First-principles data

formula & case & method & remark & binding energy (positive if bound) relative to 2 separate atoms of interstitial H 2.8 Å into the amorphous SiO2 (Fermi level at the CBM of orthorhombic Hf0.5Zr0.5O2) [eV] \\
\hline
V_O–2H complex near the o-Hf0.5Zr0.5O2(100)/a-SiO2 interface & a-SiO2 side of interface 1, d = 5.7 Å & HSE06 & one site in one model; not checked against measurements & -0.04 \\